Simulation summary

GGA-PBEsol predicts that Hf₆VMoSi₄ (No. 12) has a S-wave velocity of the polycrystalline material of 2.380 km/s and a Debye temperature from elastic constants of 309.2 K.

PET-OMAD-S (machine-learned potential) predicts that La₄Ru₄Si₃Ge (No. 107) has a S-wave velocity of the polycrystalline material of 2.261 km/s and a Debye temperature from elastic constants of 272.1 K.

SevenNet-0 (machine-learned potential) gives VCu2Pd (I4/mmm) a S-wave velocity of the polycrystalline material of 1.993 km/s and a Debye temperature from elastic constants of 285.1 K.

GGA-PBEsol gives Cd₂Mg₄SOTe₄ (No. 5) a S-wave velocity of the polycrystalline material of 1.660 km/s and a Debye temperature from elastic constants of 185.2 K.